DFT results

r2SCAN on HSE06 geometries gives a hydrogen interstitial defect paired with gallium on the arsenic site (Hᵢ–Ga_As) in zinc-blende gallium arsenide (charge 0, spin 1/2, about Cs symmetry, nucleus: As with 4 Ga at 2.44 to 2.47 Å, 3.95 Å from the atom with the most spin, mean of 2 alike) (remark: the isotropic part lacks core polarization; in a test radical the isotropic part was over 25% off the all-electron value) a ⁷⁵As isotropic hyperfine coupling constant a_iso of 35.0 MHz and a b(⁷⁵As) (anisotropic hf term, A∥ = a + 2b) of 14.5 MHz.